Compound & System & Functional & Remark & Result \\
\hline
slab model of the orthorhombic Pca21 Hf$_{0.5}$Zr$_{0.5}$O$_{2}$ (111) surface (free-standing, 2 cation layers) & polar c axis, alternating Hf and Zr planes, relaxed in-plane lattice parameters, as-cut areas used, clean surfaces labeled by the as-cut polarization & HSE06 on r2SCAN+rVV10 geometries & not checked against measurements; the film left that phase as it relaxed, and what it became depends on the search & excess energy per surface area (mean of both faces, relative to the crystal) 0.833 J/m²; energy relative to the bulk monoclinic (P21/c) phase 656.5 meV per cation; vacuum level at the polarization's positive face minus that at its negative face -0.41 eV \\
slab model of the orthorhombic Pca21 HfO$_{2}$ (001) surface (free-standing, 2 cation layers) & polar c axis, 1 F⁻ adsorbed on the positive surface and 1 O replaced by F on the negative surface per 26 Å² cell, faces labeled by the as-cut polarization & PBEsol on r2SCAN+rVV10 geometries & not checked against measurements; the film left that phase as it relaxed, and what it became depends on the search & excess energy per surface area (mean of both faces, relative to the crystal and free HF and H2O at 0 K) 0.864 J/m²; energy relative to the bulk monoclinic (P21/c) phase and free HF and H2O at 0 K 766.6 meV per cation; vacuum level at the polarization's positive face minus that at its negative face 0.93 eV \\
slab model of the orthorhombic Pca21 ZrO$_{2}$ (011) surface (free-standing, 8 cation layers) & polar axis along c, under +3% biaxial strain, clean surfaces labeled by the as-cut polarization & LDA on r2SCAN+rVV10 geometries & not checked against measurements; the film left that phase as it relaxed, and what it became depends on the search & excess energy per surface area (mean of both faces, relative to the equally strained crystal) 1.420 J/m²; energy relative to the bulk monoclinic (P21/c) phase without strain 590.0 meV per cation; vacuum level at the polarization's positive face minus that at its negative face 0.00 eV \\